Relaxed structures from a DFT study of these cases:
- perovskite SrTiO3 with 6 Ba for Sr and 6 Zr for Ti in 8 formula units; one quasi-random cell, stress-free
- perovskite BaZrO3; stress-free

They can include metastable forms, forms that only their symmetry keeps from distorting, and reference structures, such as a clean host or a free molecule. Many lattices were held, and may come from another functional. Learned potentials proposed many of the starting structures, and made any amorphous part.

A crystal, started in the perovskite structure (Ba3SrTiZr3O12), loosely relaxed in PBEsol with the lattice free:
{"group": "Cc", "cell": {"a": 11.597, "b": 11.632, "c": 8.264, "beta": 90.03}, "sites": [["Ba", "4a", 0.2489, 0.2414, 0.4967], ["Ba", "4a", 0.2508, 0.2439, 0.9957], ["Ba", "4a", 0.4955, 0.0007, 0.9963], ["O", "4a", 0.0114, 0.2664, 0.4993], ["O", "4a", 0.1251, 0.3743, 0.7761], ["O", "4a", 0.1278, 0.3717, 0.2211], ["O", "4a", 0.1278, 0.1169, 0.2645], ["O", "4a", 0.1313, 0.12, 0.7444], ["O", "4a", 0.2477, 0.0079, 0.012], ["O", "4a", 0.253, 0.4707, 0.4976], ["O", "4a", 0.3701, 0.1233, 0.2604], ["O", "4a", 0.3726, 0.1203, 0.7438], ["O", "4a", 0.3782, 0.3763, 0.7863], ["O", "4a", 0.3831, 0.3813, 0.2123], ["O", "4a", 0.4918, 0.2766, 0.4993], ["Sr", "4a", 0.0047, 0.0023, 0.4904], ["Ti", "4a", 0.2468, 0.0005, 0.2317], ["Zr", "4a", 0.2524, 0.4998, 0.7465], ["Zr", "4a", 0.4998, 0.2514, 0.2485], ["Zr", "4a", 0.4999, 0.2514, 0.7479]]}

A crystal, started in the perovskite structure (Ba3SrTiZr3O12), relaxed in PBEsol with the lattice free:
{"group": "Cm", "cell": {"a": 11.621, "b": 11.606, "c": 8.259, "beta": 90.03}, "sites": [["Ba", "2a", 0.493, 0, 0.4956], ["Ba", "2a", 0.4932, 0, 0.9964], ["Ba", "4b", 0.2505, 0.2442, 0.9962], ["Ba", "4b", 0.2517, 0.2461, 0.496], ["O", "2a", 0.2213, 0.5, 0.4981], ["O", "2a", 0.2433, 0, 0.5113], ["O", "2a", 0.2517, 0, 0.0117], ["O", "2a", 0.2896, 0.5, 0.9981], ["O", "4b", 0.0197, 0.2614, 0.4994], ["O", "4b", 0.128, 0.373, 0.7798], ["O", "4b", 0.128, 0.3728, 0.2182], ["O", "4b", 0.1293, 0.1183, 0.2493], ["O", "4b", 0.1294, 0.1183, 0.7592], ["O", "4b", 0.3715, 0.1213, 0.7491], ["O", "4b", 0.3716, 0.1215, 0.2548], ["O", "4b", 0.3797, 0.3768, 0.288], ["O", "4b", 0.3801, 0.3769, 0.7113], ["O", "4b", 0.4854, 0.2694, 0.9993], ["Sr", "2a", 0.0058, 0, 0.4925], ["Sr", "2a", 0.0125, 0, 0.99], ["Ti", "2a", 0.2474, 0, 0.7313], ["Ti", "2a", 0.2482, 0, 0.2323], ["Zr", "2a", 0.2533, 0.5, 0.7467], ["Zr", "2a", 0.2536, 0.5, 0.2468], ["Zr", "4b", 0.001, 0.249, 0.7479], ["Zr", "4b", 0.0011, 0.2484, 0.2485]]}

A crystal, started in the perovskite structure (Ba3SrTiZr3O12), relaxed in r2SCAN+rVV10 with the lattice free:
{"group": "Cm", "cell": {"a": 11.657, "b": 11.645, "c": 8.291, "beta": 90.03}, "sites": [["Ba", "2a", 0.4935, 0, 0.9965], ["Ba", "2a", 0.494, 0, 0.4958], ["Ba", "4b", 0.2507, 0.2446, 0.9964], ["Ba", "4b", 0.2518, 0.2461, 0.4963], ["O", "2a", 0.2251, 0.5, 0.4981], ["O", "2a", 0.2442, 0, 0.5119], ["O", "2a", 0.2501, 0, 0.0123], ["O", "2a", 0.2859, 0.5, 0.9981], ["O", "4b", 0.0168, 0.2594, 0.4994], ["O", "4b", 0.1277, 0.3729, 0.2222], ["O", "4b", 0.1277, 0.3731, 0.7754], ["O", "4b", 0.1292, 0.118, 0.2505], ["O", "4b", 0.1293, 0.1179, 0.7574], ["O", "4b", 0.3712, 0.1213, 0.7499], ["O", "4b", 0.3713, 0.1214, 0.2535], ["O", "4b", 0.3798, 0.3769, 0.283], ["O", "4b", 0.3802, 0.3771, 0.716], ["O", "4b", 0.4881, 0.268, 0.9993], ["Sr", "2a", 0.0068, 0, 0.493], ["Sr", "2a", 0.0115, 0, 0.9906], ["Ti", "2a", 0.2476, 0, 0.7311], ["Ti", "2a", 0.2481, 0, 0.2321], ["Zr", "2a", 0.2534, 0.5, 0.7467], ["Zr", "2a", 0.2537, 0.5, 0.2471], ["Zr", "4b", 0.0012, 0.2487, 0.748], ["Zr", "4b", 0.0012, 0.2483, 0.2486]]}

A crystal, started in the perovskite structure (Ba3SrTiZr3O12), relaxed in LDA with the lattice free:
{"group": "Cm", "cell": {"a": 11.535, "b": 11.511, "c": 8.178, "beta": 90.03}, "sites": [["Ba", "2a", 0.4923, 0, 0.4961], ["Ba", "2a", 0.4928, 0, 0.9965], ["Ba", "4b", 0.2505, 0.2438, 0.9965], ["Ba", "4b", 0.2516, 0.2458, 0.4964], ["O", "2a", 0.2188, 0.5, 0.4979], ["O", "2a", 0.243, 0, 0.5097], ["O", "2a", 0.2516, 0, 0.0103], ["O", "2a", 0.2926, 0.5, 0.9979], ["O", "4b", 0.021, 0.2629, 0.4993], ["O", "4b", 0.128, 0.3728, 0.2154], ["O", "4b", 0.128, 0.373, 0.7821], ["O", "4b", 0.129, 0.1181, 0.2487], ["O", "4b", 0.1292, 0.1181, 0.7593], ["O", "4b", 0.3711, 0.1212, 0.749], ["O", "4b", 0.3712, 0.1214, 0.2547], ["O", "4b", 0.3797, 0.3769, 0.2912], ["O", "4b", 0.3802, 0.377, 0.7072], ["O", "4b", 0.4839, 0.2711, 0.9992], ["Sr", "2a", 0.0063, 0, 0.4934], ["Sr", "2a", 0.0142, 0, 0.9916], ["Ti", "2a", 0.2476, 0, 0.7323], ["Ti", "2a", 0.2485, 0, 0.2336], ["Zr", "2a", 0.2536, 0.5, 0.7469], ["Zr", "2a", 0.2538, 0.5, 0.247], ["Zr", "4b", 0.001, 0.2488, 0.7481], ["Zr", "4b", 0.0011, 0.2483, 0.2487]]}
